formula, symmetry, system, functional, remark, result, observed
AgInI4, P2/m, "sheet, 3 layers", PBE+D3, -, cleaving energy 0.26 J m⁻², -
MoW2S6, -, "neutral molybdenum on the sulfur site (next to 2 Mo and 1 W) in a sheet, supercell of 27 atoms", DFT (PBEsol), -, distance between the outermost atomic planes 3.531 Å; average outward displacement of the defect's nearest neighbors 0.015 Å; largest host-atom relaxation distance 0.116 Å, -
manganese thiochromite, I4_1/amd, "aluminum-for-manganese substitution, 1 in every 4 substituted", DFT (PBE), -, lattice parameter a 7.094 Å; length of lattice vector c 10.02 Å; average distance from the impurity site to the 4 nearest atoms 2.304 Å; relative change in volume per atom -0.434 %, -
GaInNAs, R3m, "(11-20) facet, thickness t = 5.4 Å", DFT (LDA), -, ionization potential (IP) 4.86 eV, -
graphite (carbon), P6_3/mmc, -, rev-vdW-DF2, -, lattice parameter a 2.468 Å; length of lattice vector c 6.598 Å; theoretical density 2.292 g/cm³; average nearest-neighbor distance 1.425 Å; average interlayer spacing 3.299 Å, "a = 2.46, c = 6.7 Å (graphite, 300 K), density 2.25 g/cm³ (graphite, fibre)"
wurtzite zinc selenide, -, "(11-20) facet, thickness t = 7.9 Å", DFT (PBEsol), -, average nearest-neighbor distance 2.389 Å; geometric slab thickness excluding atomic radii 6.310 Å; shortest nearest-neighbor distance 2.368 Å, -
WMoCuLi2O8, P1, -, PBE0, -, computed energy gap 4.09 eV, -
hexagonal close-packed potassium, -, "(0001) facet, thickness t = 3.9 Å", DFT (PBE), -, surface formation energy 0.10 J m⁻², K (Im-3m): mean surface energy 0.12 J/m²
tetragonal tungsten disilicide, -, "vanadium-for-tungsten substitution, 1 in every 9 substituted", DFT (PBEsol), -, lattice parameter a 3.194 Å; length of lattice vector c 7.815 Å; average distance from the impurity site to the 10 nearest atoms 2.576 Å; relative change in volume per atom -0.674 %, -
sylvanite AgAuTe4, -, "neutral hydrogen at an interstitial site, supercell of 24 atoms", DFT (PBEsol), -, largest host-atom relaxation distance 0.337 Å, -
BaSi2, P6/mmm, "(11-20) surface, 6.2 Å film", DFT (PBEsol), -, surface formation energy 0.61 J m⁻², -
face-centered cubic lead, -, "(001) facet, thickness t = 9.8 Å", EAM (force field), -, surface formation energy 0.61 J m⁻², Pb (Fm-3m): mean surface energy 0.56 J/m² (generally measured just below melting point)
germanium carbide, -, "neutral carbon vacancy in a sheet, 32-atom host supercell, Ge-rich regime", PET-OMat-S (machine-learned potential), -, E_form 3.37 eV, -
ScAlO3, R3c, "(11-20) surface, 10.1 Å film", DFT (PBE), doubtful: it includes the strain energy of another functional's geometry, surface formation energy 1.46 J m⁻², -
Zn2MgS3, Cc, "(010) facet, thickness t = 17.2 Å", PBE0@PBE, -, ionization potential (IP) 7.23 eV, -
SrRbCO3F, P-6m2, "(11-20) facet, thickness t = 13.2 Å", r2SCAN+D3(BJ), -, ionization potential (IP) 5.57 eV, -